| compound | space group | system | functional | remark | result |
|---|---|---|---|---|---|
| amorphous Ga-Zn oxide (Ga:Zn = 1:2) | - | Ga atom (bonded to 4 O at 1.81 to 1.87 Å), defect-free, quenched sample 1 | r2SCAN with semicore states | such values missed their lab check; a learned potential made the glass | ⁷¹Ga C_Q -10.8 MHz |
| Bi2Ta3S6 | P63/mcm | r2SCAN structure | DFT (r2SCAN) | - | ballistic conductance per unit area across the (0001) plane 0.137 ×10¹⁵ S/m²; ballistic conductance per unit area across the (10-10) plane 0.218 ×10¹⁵ S/m²; ballistic conductance per unit area across the (11-20) plane 0.221 ×10¹⁵ S/m²; ballistic conductance per unit area across the (10-11) plane 0.223 ×10¹⁵ S/m² |